crystal & space group & system & functional & remark & energy of formation [eV] \\
\hline
2H-MoS2 & P63/mmc & neutral Mo vacancy, under +1.5% of biaxial strain in the (0001) plane, 24-atom cell, S-rich & LDA & doubtful: it includes the strain energy of another functional's geometry & 3.84 \\
Pt1 S1 Te1 & P$\bar{3}$m1 & neutral Pt monovacancy (VPt) (next to 6 Te), 24-atom cell, from the pure elements & LDA & doubtful: it includes the strain energy of another functional's geometry & 1.84 \\
Ge1 N8 Si3 Zn4 & P1 & neutral Zn monovacancy (VZn) (site 1 of 4), 32-atom cell, from the pure elements & r2SCAN & - & 5.20 \\
orthorhombic PtSi & Pnma & neutral Pt monovacancy (VPt), 32-atom cell, Si-rich & PBEsol & doubtful: it includes the strain energy of another functional's geometry & 0.59 \\
Tl2ZnGeSe4 & I-42m & neutral Zn vacancy, 32-atom cell, from the pure elements & PBE & doubtful: it includes the strain energy of another functional's geometry & 2.47 \\
Al1 As1 & I$\bar{4}$m2 & neutral Cu in an interstitial position (Cu$_{i}$), under +1.5% of biaxial strain in the (001) plane, 32-atom cell, As-rich & PBE & - & 1.95 \\
As1 Ga3 P2 & Imm2 & neutral Ga antisite on the As site (GaAs), 30-atom cell, from the pure elements & MACE-MPA-0 (machine-learned potential) & - & 1.32 \\
GaAl4P5 & Imm2 & neutral Al vacancy (site 1 of 2), 30-atom cell, from the pure elements & PBEsol & - & 5.10 \\
Au1 Ge1 La1 & P6$_{3}$mc & neutral N in an interstitial position (N$_{i}$), 24-atom cell, from the pure elements & SevenNet-0 (machine-learned potential) & - & -0.53 \\
Ru1 Sc1 & R$\bar{3}$m & neutral Ru monovacancy (VRu), under +2% of biaxial strain in the (111) plane, 32-atom cell, Sc-rich & PBEsol & - & 0.35 \\
Ag1 Cu1 Ga2 O4 & P$\bar{6}$m2 & neutral Ga monovacancy (VGa), 32-atom cell, from the pure elements & r2SCAN & doubtful: it includes the strain energy of another functional's geometry & 7.86 \\
La1 O3 Y1 & P3m1 & neutral Y antisite on the La site (YLa), 30-atom cell, from the pure elements & PBEsol & doubtful: it includes the strain energy of another functional's geometry & -0.15 \\
Mo3 S6 Se2 W1 & P$\bar{6}$m2 & neutral S antisite on the Mo site (SMo) (site 2 of 2), 36-atom cell, from the pure elements & PET-OMat-S+D3(BJ) (machine-learned potential) & - & 5.43 \\
hexagonal InGaO3 & P63/mmc & neutral In-on-Ga antisite, 30-atom cell, from the pure elements & r2SCAN & doubtful: it includes the strain energy of another functional's geometry & 1.12 \\
GeSb2Se4 & - & neutral Se-on-Ge antisite in a sheet, 28-atom cell, from the pure elements & rev-vdW-DF2 & - & 1.08 \\
Bi2 Ge1 Te4 & R$\bar{3}$m & neutral Ge antisite on the Te site (GeTe) (3-fold site), 28-atom cell, from the pure elements & LDA & doubtful: it includes the strain energy of another functional's geometry & 1.71 \\